Calculated properties

edge Si-H bond cleavage of Si(OH)-H by NH2O⁻ in water, on a ten-atom Si cage terminated with H like a (100) face (silicon cluster model) (1 M etchant, 3 more waters treated explicitly, associative channel) was studied in ωB97M-V/C-PCM//B3LYP-D4 (remark: this method missed its lab check; the change with temperature is unreliable), where its log10 of the Eyring rate per bond in s⁻¹ (80 °C, 1 mol/L of etchant) equals 4.8.
the cleavage of the Al–O bond of the aluminum silicate cluster model Al(OH)2(H2O)-OSi(OH)3 by OH⁻ in water (1 M etchant, +3 explicit H2O, hydrolytic cleavage) was studied in LC-ωPBE-D3(BJ)/SMD//B3LYP-D4 (remark: this method missed its lab check; the change with temperature is unreliable; the metal has fewer neighbors than in many solids, so may react far more easily than its film; the metal may hold too few waters; ωB97M-V's barriers on metals are below measured ones; forms with a further bridge, which can be much lower, were left out), where its log10 of the Eyring rate per bond in s⁻¹ (80 °C, 1 mol/L of etchant) equals 4.8.
Within PBE0-D3(BJ)/SMD//B3LYP-D4, the aqueous cleavage of the Hf-N bond of Hf(OH)3-NHHf(OH)3 (a cluster model of the oxidised surface of a nitride of Hf) by H2O2 (keeping its O-O bond) (3 further explicit waters, etchant at 1 mol/L, a path on which the metal first binds the new group) (remark: this method missed its lab check; the change with temperature is unreliable; the metal has fewer neighbors than in many solids, so may react far more easily than its film; the metal may hold too few waters; ωB97M-V's barriers on metals are below measured ones; forms with a further bridge, which can be much lower, were left out) is found to have a log10 of the Eyring rate per bond in s⁻¹ (80 °C, 1 mol/L of etchant) of 3.4.
the aqueous cleavage of the Si-N bond of SiCl(OH)2-NHSiH3 (a cluster model of nitride with leftover Cl) by F⁻ with NH4⁺ (3 further explicit waters, etchant at 1 mol/L, its parts already together, associative path) was studied in PBE0-D3(BJ)/SMD//B3LYP-D4 (remark: this method missed its lab check; the change with temperature is unreliable; ωB97M-V's Si-N barriers are far below those from measured etch rates), where its log10 of the Eyring rate per bond in s⁻¹ (80 °C, 1 mol/L of preassociated etchant) equals 4.1.
Within ωB97M-V/C-PCM//B3LYP-D4, HCl attack on a MoO2(OH)-OMoO2OH cluster representing MoO3 with Mo–O bond rupture in aqueous medium (3 extra explicit H2O, [preassociated etchant] = 1 M, via initial coordination of the entering group to the metal) (remark: this method missed its lab check; the change with temperature is unreliable; the metal has fewer neighbors than in many solids, so may react far more easily than its film; the metal may hold too few waters; ωB97M-V's barriers on metals are below measured ones; forms with a further bridge, which can be much lower, were left out) is found to have a log10 of the Eyring rate per bond in s⁻¹ (80 °C, 1 mol/L of preassociated etchant) of 8.3.
the aqueous cleavage of the Si-N bond of Si(SiH3)2(NH2)-NHSiH3 (a cluster model of silicon-rich nitride) by F⁻ (3 further explicit waters, etchant at 1 mol/L, associative path) was studied in LC-ωPBE-D3(BJ)/SMD//B3LYP-D4 (remark: this method missed its lab check; the change with temperature is unreliable; rough, as its top isn't a saddle; ωB97M-V's Si-N barriers are far below those from measured etch rates), where its log10 of the Eyring rate per bond in s⁻¹ (80 °C, 1 mol/L of etchant) equals -1.8.
Within r2SCAN-D4/SMD//B3LYP-D4, the aqueous cleavage of the W-O bond of WO2(OH)-OWO2OH (a cluster model of WO3) by OH⁻ (1 further explicit water, etchant at 1 mol/L, hydrolysis) (remark: this method missed its lab check; the change with temperature is unreliable; the metal has fewer neighbors than in many solids, so may react far more easily than its film; the metal may hold too few waters; with so few waters the barrier may be far off; ωB97M-V's barriers on metals are below measured ones; forms with a further bridge, which can be much lower, were left out) is found to have a log10 of the Eyring rate per bond in s⁻¹ (80 °C, 1 mol/L of etchant) of 9.1.
the aqueous cleavage of the Si-Si bond of SiH-Si at a corner of a ten-atom cage cut from silicon and capped with H, as on a (111) face (a cluster model of silicon) by acid hydrolysis with H3O⁺ (explicit solvation by 3 extra waters, 1 molar etchant, direct channel, not via an adduct) was studied in PBE0-D3(BJ)/SMD//B3LYP-D4 (remark: this method missed its lab check; the change with temperature is unreliable; probably too high, as the hydronium must stay beside the bond), where its log10 of the Eyring rate per bond in s⁻¹ (80 °C, 1 mol/L of etchant) equals -17.6 and its log10 of the Eyring rate per bond in s⁻¹ (160 °C, 1 mol/L of etchant) equals -13.7.
Within ωB97M-V/C-PCM//B3LYP-D4, the aqueous cleavage of the Ga-O bond of Ga(OH)2(H2O)-OZn(OH)(H2O)2 (a cluster model of an oxide of In, Ga, Zn or Sn, such as IGZO or ITO) by H2O2 (keeping its O-O bond) (3 additional explicit water molecules, 1 M etchant, pathway in which the metal first binds the incoming group) (remark: this method missed its lab check; the metal has fewer neighbors than in many solids, so may react far more easily than its film; the metal may hold too few waters; ωB97M-V's barriers on metals are below measured ones; forms with a further bridge, which can be much lower, were left out) is found to have a log10 of the Eyring rate per bond in s⁻¹ (25 °C, 1 mol/L of etchant) of 5.3.
Within r2SCAN-D4/SMD//B3LYP-D4, the aqueous cleavage of the Si-H bond of Si(OSiH3)(SiH3)2-H (a cluster model of silicon's native oxide) by acid hydrolysis with H3O⁺ (explicit solvation by 3 extra waters, 1 molar etchant, direct channel, not via an adduct) (remark: this method missed its lab check; the change with temperature is unreliable; a structure keeps a stray imaginary mode; probably too high, as the hydronium must stay beside the bond) is found to have a log10 of the Eyring rate per bond in s⁻¹ (80 °C, 1 mol/L of etchant) of -5.3 and a log10 of the Eyring rate per bond in s⁻¹ (160 °C, 1 mol/L of etchant) of -3.8.
the aqueous cleavage of the Si-O bond of Si(OH)3-OAs(OH)2 (a cluster model of arsenic-doped oxide) by F⁻ with NH4⁺ (microsolvated by 3 additional H2O, c(preassociated etchant) = 1 mol/L, associative path) was studied in ωB97M-V/C-PCM//B3LYP-D4 (remark: this method missed its lab check; the change with temperature is unreliable), where its log10 of the Eyring rate per bond in s⁻¹ (80 °C, 1 mol/L of preassociated etchant) equals 5.6.
Si-O scission by HF2⁻(aq) in Si(C2H5)(CH3)2-OSiH3 (silylated oxide/low-k cluster model) (1 M etchant, 3 more waters treated explicitly, associative channel) was studied in r2SCAN-D4/SMD//B3LYP-D4 (remark: this method missed its lab check; the change with temperature is unreliable), where its log10 of the Eyring rate per bond in s⁻¹ (80 °C, 1 mol/L of etchant) equals -1.8.
Ge–Ge bond rupture on H₂O attack in aqueous medium (germanium represented by the cluster Ge(OH)2F–GeH3) (pure water, 3 explicit water molecules added, via the associative pathway) was studied in LC-ωPBE-D3(BJ)/SMD//B3LYP-D4 (remark: this method missed its lab check; the change with temperature is unreliable; ωB97M-V's barriers for Ge and SiGe are far above those from measured etch rates), where its log10 of the Eyring rate per bond in s⁻¹ (80 °C, in pure water) equals -14.4 and its log10 of the Eyring rate per bond in s⁻¹ (160 °C, in pure water) equals -11.0.
the GeH(OH)2-GeH3 germanium cluster model with its Ge-Ge bond oxidized by H2O2 and F⁻ in aqueous solution (microsolvated by 3 additional waters, 1 M etchant with its components preassociated, oxidation via a stepwise route) was studied in r2SCAN-D4/SMD//B3LYP-D4 (remark: this method missed its lab check; the change with temperature is unreliable; ωB97M-V's barriers for Ge and SiGe are far above those from measured etch rates), where its log10 of the Eyring rate per bond in s⁻¹ (80 °C, 1 mol/L of preassociated etchant) equals 0.2.
Within ωB97M-V/C-PCM//B3LYP-D4, the aqueous cleavage of the Al-O bond of AlF2(H2O)-OAl(OH)2(H2O) (a cluster model of Al2O3) by HF (3 further explicit waters, etchant at 1 mol/L, a path on which the metal first binds the new group) (remark: this method missed its lab check; the change with temperature is unreliable; the metal has fewer neighbors than in many solids, so may react far more easily than its film; the metal may hold too few waters; ωB97M-V's barriers on metals are below measured ones; forms with a further bridge, which can be much lower, were left out) is found to have a log10 of the Eyring rate per bond in s⁻¹ (80 °C, 1 mol/L of etchant) of 8.0.
Within LC-ωPBE-D3(BJ)/SMD//B3LYP-D4, the aqueous cleavage of the Si-Si bond of Si(SiH3)(OH)2-SiH3 (a cluster model of silicon) by HF2⁻ (1 further explicit water, etchant at 1 mol/L, associative path) (remark: this method missed its lab check; the change with temperature is unreliable; with so few waters the barrier may be far off) is found to have a log10 of the Eyring rate per bond in s⁻¹ (80 °C, 1 mol/L of etchant) of 0.1.